DFT results

Calculations on MgAs3P (Pc) with HSE06 yield an avg. distance from P to its 2 NNs of 2.306 Å and an avg. distance from As to its 2 NNs of 2.369 Å.

With HSE06, we obtain for Cd2Si2SbPAs2 (C2) an avg. distance from P to its 2 NNs of 2.265 Å and an avg. distance from Sb to its 2 NNs of 2.554 Å.

Calculations on Ba2Sb2AsP3 (P1) with r²SCAN yield an avg. distance from P to its 2 NNs of 2.400 Å.

Calculations on Sr2ZnSbP (Ima2) with HSE06 yield an avg. distance from P to its 2 NNs of 2.523 Å.